Simulation summary

With HISS, we obtain for missing O atom near the interface of a HfSiO₄ film on Si(001) (0.9 Å into the amorphous HfSiO4 from interface 1, the upper (001) face of Si against HfSiO4, total charge +1, reaction: among the atoms of Si-H-Si, a step that breaks Si-H and forms Si-Si, O-Hf and O-H) (remark: one path at one site in one model; a more direct path may be much lower; not checked against measurements) an activation energy of the forward reaction of 1.62 eV and a reverse activation energy of 1.75 eV. Calculations on a Ge dangling bond (backed by three Ge) near the interface of GeO2 on Ge(001) (1.5 Å into the Ge from interface 2, total charge -1, reaction: Ge-H + H in a bond of the channel → bare Ge + H2) with HSE06 (remark: one path at one site in one model; the bonds that change differ from those named; may include a change elsewhere in the stack; not checked against measurements) yield an activation energy of the forward reaction of 1.34 eV. With HSE06, we obtain for a threefold-coordinated Ge atom bonded to three Si atoms near the interface of strain-relaxed Si₀.₇₅Ge₀.₂₅(001) with SiO₂ (0.5 Å into the Si0.75Ge0.25 from interface 2, total charge +1, reaction: Ge-H + H in a bond of the channel → bare Ge + H2) (remark: one path at one site in one model; may include a change elsewhere in the stack; the reactants have a lower arrangement; this method missed its lab check) an activation energy of the forward reaction of 1.44 eV and a ΔE_rxn of 0.77 eV. Calculations on an oxygen vacancy (V_O) in the vicinity of the β-Ga₂O₃(2̄01)/amorphous SiO₂ interface (5.1 Å into the amorphous SiO2 from interface 1, total charge 0, reaction: Si-Si + a free H atom → Si• + H-Si, or a bridge of H) with HSE06 (remark: one path at one site in one model; not checked against measurements) yield an activation energy of the forward reaction of 0.03 eV, a reverse activation energy of 1.31 eV and a ΔE_rxn of -1.27 eV. With RPBE, we obtain for Si dangling-bond defect of the N_2O≡Si type near the interface of Si₄O₅N₂ on Si(001) (1.9 Å into the amorphous Si4O5N2 from interface 1, total charge 0, reaction: Si-H + H2S → Si-SH + H2) (remark: one path at one site in one model; an end point may not be fully relaxed; not checked against measurements) an activation energy of the forward reaction of 2.16 eV. Calculations on an O vacancy near the interface of amorphous Al2O3 on amorphous SiO2 (5.2 Å into the amorphous Al2O3 from interface 1, total charge 0, reaction: among the atoms of the O vacancy + H2, a step that breaks Al-O, Al-H, Al-H, Al-O, Al-H and Al-O and forms Al-O, Al-O, Al-O and Al-H) with RPBE (remark: one path at one site in one model; a more direct path may be much lower; more than one step, with one saddle converged; not checked against measurements) yield an activation energy of the forward reaction of 1.03 eV. With r2SCAN, we obtain for an interfacial As dangling bond (two Ga and one As back-bond) in Al₂O₃ on As-terminated GaAs(001) (1.6 Å into the GaAs from interface 2, the lower As-terminated (001) face of GaAs against Al2O3, total charge 0, reaction: As-H + H2O → As-OH + H2) (remark: one path at one site in one model; a route with other bond changes is lower; an end point may not be fully relaxed; more than one step, with one saddle converged; the path dips below its start; a lower spin state wasn't relaxed; not checked against measurements) an activation energy of the forward reaction of 2.43 eV. Calculations on an oxygen vacancy (V_O) in the vicinity of the β-Ga₂O₃(2̄01)/amorphous Al₂O₃ interface (1.4 Å into the amorphous Al2O3 from interface 1, total charge +2, reaction: H in the O vacancy + H on a nearby anion → the vacancy + H2) with HISS (remark: one path at one site in one model; not checked against measurements) yield an activation energy of the forward reaction of 1.28 eV, a reverse activation energy of 0.47 eV and a ΔE_rxn of 0.81 eV. With HISS, we obtain for missing O atom near the interface of a HfO₂ film on Ge(001) (0.4 Å into the amorphous HfO2 from interface 1, the upper (001) face of Ge against HfO2, total charge 0, reaction: the O vacancy + H2 → 2 H on its cations) (remark: one path at one site in one model; the bonds that change differ from those named; not checked against measurements) an activation energy of the forward reaction of 1.72 eV, a reverse activation energy of 2.17 eV and a ΔE_rxn of -0.44 eV. With HSE06, we obtain for a dangling bond of N3≡Ga• type near the SiO₂ interface with both polar faces of GaN (0.7 Å into the GaN from interface 1, the Ga face, (0001), of GaN against SiO2, total charge 0, reaction: Ga• + NH3 → Ga-NH2 + H) (remark: one path at one site in one model; the dangling bond's spin starts on another atom; the released atom ends up bonded, not free; only one step of a longer route, starting from an intermediate; not checked against measurements) an activation energy of the forward reaction of 1.53 eV, a reverse activation energy of 0.28 eV and a ΔE_rxn of 1.24 eV. Calculations on a C dangling bond back-bonded to three Si atoms near the interface of SiO₂ on the polar faces of 4H-SiC (model 4) (0.7 Å into the 4H-SiC from interface 2, the C face, (000-1), of 4H-SiC against SiO2, total charge 0, reaction: C• + H2 → C-H + H) with RPBE (remark: one path at one site in one model; the same calculation in HSE06 missed its lab check) yield an activation energy of the forward reaction of 0.45 eV, a reverse activation energy of 0.21 eV and a ΔE_rxn of 0.24 eV.